[r2SCAN+rVV10] Fm-3m Au(100) on R-3m ScAlCO(10-11) (remark: this method failed a lab check: work of separation): work of separation = 2.09 J m-2
[r2SCAN+rVV10] face-centered cubic Pd (111)/L12 TmIn3 (111) interface: work of separation = 3.52 J m-2, shortest nearest-neighbor distance across the interface = 2.47 Å, contact potential difference V_CPD = 1.17 eV
[r2SCAN+rVV10] cubic NaF (100)/cubic GaAs (110) interface: work of separation = 0.230 J m-2, shortest nearest-neighbor distance across the interface = 2.03 Å, interfacial dipole = -1.80 eV
[r2SCAN+rVV10] cubic CaO (100)/hexagonal ZnO (10-10) interface: work of separation = 1.28 J m-2, shortest nearest-neighbor distance across the interface = 2.02 Å, interfacial dipole = -1.86 eV
[r2SCAN+rVV10] C2/m Ni3Sn4(001) on Pnma NiSi(111): work of separation = 2.83 J m-2, shortest nearest-neighbor distance across the interface = 2.25 Å, contact potential difference V_CPD = -0.100 eV
[r2SCAN+rVV10] rhombohedral AlF3 (0001)/rhombohedral NaBiO3 (0001) interface: work of separation = 0.173 J m-2, shortest nearest-neighbor distance across the interface = 2.45 Å, interfacial dipole = -0.0232 eV
[r2SCAN+rVV10] cubic NaF (100)/tetragonal KrF2 (112) interface: work of separation = 0.133 J m-2, shortest nearest-neighbor distance across the interface = 2.45 Å, interfacial dipole = 0.0122 eV
[r2SCAN+rVV10] hexagonal Mg (0001)/B1 KI (100) interface (remark: this method failed a lab check: work of separation): work of separation = 0.215 J m-2